IrRh2Co4 (Imm2) / hybrid DFT (HSE06) / calculated VBM–CBM gap 0.00 eV